Simulation summary

Within r²SCAN, 197Au Mössbauer spectroscopy of tetragonal AuPd2W (P4/mmm) is found to have a quadrupole splitting (Au) of 1.29 mm/s, a field gradient Vzz (Au) of 12.2 ×10²¹ V/m² and a field gradient's asymmetry (Au) of 0.00. Within r²SCAN, 197Au Mössbauer spectroscopy of tetragonal Au2LaMgZn (I-4m2) is found to have a quadrupole splitting (Au) of -1.83 mm/s, a field gradient Vzz (Au) of -16.6 ×10²¹ V/m² and a field gradient's asymmetry (Au) of 0.48. The 197Au Mössbauer spectrum of Pd3Au2Zn4 (C2/m) was studied in r²SCAN, where its quadrupole splitting (Au) equals 1.39 mm/s, its field gradient Vzz (Au) equals 12.9 ×10²¹ V/m² and its field gradient's asymmetry (Au) equals 0.28. The 193Ir Mössbauer spectrum of Fe3IrPd12 (P4/mmm) was studied in r²SCAN, where its quadrupole splitting (Ir) equals -0.87 mm/s, its field gradient Vzz (Ir) equals -5.63 ×10²¹ V/m² and its field gradient's asymmetry (Ir) equals 0.00. Within r²SCAN, 197Au Mössbauer spectroscopy of orthorhombic Au2La2Sn (Immm) is found to have a quadrupole splitting (Au) of 2.36 mm/s, a field gradient Vzz (Au) of 22.2 ×10²¹ V/m² and a field gradient's asymmetry (Au) of 0.18. 193Ir Mössbauer spectroscopy of hexagonal GaIrTa (P-6m2) was studied in r²SCAN, where its quadrupole splitting (Ir) equals 1.77 mm/s, its field gradient Vzz (Ir) equals 11.5 ×10²¹ V/m² and its field gradient's asymmetry (Ir) equals 0.00. Within r²SCAN, 197Au Mössbauer spectroscopy of trigonal Au2Mg3 (P-3m1) is found to have a quadrupole splitting (Au) of -0.70 mm/s, a field gradient Vzz (Au) of -6.61 ×10²¹ V/m² and a field gradient's asymmetry (Au) of 0.00. 197Au Mössbauer spectroscopy of monoclinic AuB5Pt8 (C2/m) was studied in r²SCAN, where its quadrupole splitting (Au) equals -1.71 mm/s, its field gradient Vzz (Au) equals -15.7 ×10²¹ V/m² and its field gradient's asymmetry (Au) equals 0.42. 197Au Mössbauer spectroscopy of tetragonal AuCs2F4 (P4/mmm) was studied in r²SCAN, where its quadrupole splitting (Au) equals 2.46 mm/s, its field gradient Vzz (Au) equals 23.2 ×10²¹ V/m² and its field gradient's asymmetry (Au) equals 0.00. Within r²SCAN, the 193Ir Mössbauer spectrum of Sc5IrPt2In2 (P4/mbm) is found to have a quadrupole splitting (Ir) of 1.32 mm/s, a field gradient Vzz (Ir) of 8.58 ×10²¹ V/m² and a field gradient's asymmetry (Ir) of 0.00. 193Ir Mössbauer spectroscopy of rhombohedral Ac2Cs2IrO7 (R-3c) was studied in r²SCAN, where its quadrupole splitting (Ir) equals 0.91 mm/s, its field gradient Vzz (Ir) equals 5.92 ×10²¹ V/m² and its field gradient's asymmetry (Ir) equals 0.02. 197Au Mössbauer spectroscopy of orthorhombic AuCu5Zn2 (Pbam) was studied in r²SCAN, where its quadrupole splitting (Au) equals -0.98 mm/s, its field gradient Vzz (Au) equals -8.77 ×10²¹ V/m² and its field gradient's asymmetry (Au) equals 0.59.